Simulation summary

Hg3Zn4Te7 (Cm) / LDA (remark: doubtful: it includes the strain energy of another functional's geometry) / formation energy: -0.15 eV atom⁻¹